Simulation summary

| Crystal | Symmetry | Theory | Calculated band gap [eV] |
|---|---|---|---|
| AgNb₃O₂₈ReY₁₁ | P1 | HSE06 hybrid DFT | 1.65 |
| BeMgS₂ | I4̄2d | HSE06 hybrid DFT | 4.15 |
| B₄CoLu | Pbam | r2SCAN meta-GGA | 0.00 |
| LuCuMg3S5 | Cmcm | HSE06 hybrid DFT | 2.67 |